- cubic Au1 Er1 Pb1 (space group F-43m, cubic): r2SCAN meta-GGA L* 80, CIE a* -1, CIELAB b* 3, C* (CIELAB color) 3